First-principles data

RbLiMgO2 [C2/m] was studied in DFT (r2SCAN), where its average distance from Rb to its 20 nearest neighbors equals 3.292 Å.